Simulation summary

Al₄La₃O₁₂Y [Im-3m]; MACE-MPA-0 (machine-learned potential) (remark: doubtful: the cell and its end members may not have kept one structure); LaAlO₃–YAlO₃ mixing energy (Pm-3m endmembers as reference): 2.125 meV per atom